Simulation summary

Compound, Symmetry, Method, Remark, Computed surface Eg with a semi-local functional [eV]
BaAu2O4, I41/a, a search for surface states (r2SCAN), may differ on a face or cut of like energy, 1.42
V3GaO9, "C2/c, No. 15", a search for surface states (r2SCAN), a learned potential puts a cut that couldn't be used 0.09 J/m² lower, 2.60
SnCdCu2Se2S2, "C2, No. 5", a search for surface states (r2SCAN), -, 0.18
SnMgAg2Te4, "I-42m, No. 121", a search for surface states (r2SCAN+rVV10), -, 0.40
Dy2TeS2, "Immm, No. 71", a search for surface states (r2SCAN), may differ on a face or cut of like energy; 4f levels left out, 2.16
BiIn2As, "P-4m2, No. 115", "a search for surface states (r2SCAN+rVV10, from the crystal's gap and with no slab)", with no slab calculated, 0.00
GaScO3, "C2/m, No. 12", a search for surface states (r2SCAN), -, 4.17
BiTlO3, "R3c, No. 161", a search for surface states (r2SCAN), may differ on a face or cut of like energy; a learned potential puts a cut that couldn't be used 0.19 J/m² lower, 1.83
HgZn2S3, Cc, a search for surface states (r2SCAN+rVV10), may differ on a face or cut of like energy, 1.41
BeSnP2, I-42d, a search for surface states (r2SCAN), may differ on a face or cut of like energy, 0.79
wurtz-stannite HgCu2SiS4, -, a search for surface states (r2SCAN+rVV10), may differ on a face or cut of like energy, 0.76
Hg2Mg3Se5, "I-4m2, No. 119", a search for surface states (r2SCAN+rVV10), -, 0.98
InZnAgSe3, "C2221, No. 20", a search for surface states (r2SCAN), may differ on a face or cut of like energy, 0.68
CdCu2GeTe2Se2, "C2, No. 5", a search for surface states (r2SCAN+rVV10), "may differ on a face or cut of like energy; a narrow gap among heavy atoms, without spin-orbit coupling", 0.18
Pb4SnTe5, R-3m, a search for surface states (r2SCAN+rVV10), -, 0.78
CuGeAsTe, "Pmn21, No. 31", "a search for surface states (r2SCAN, from the crystal's gap and with no slab)", with no slab calculated, 0.00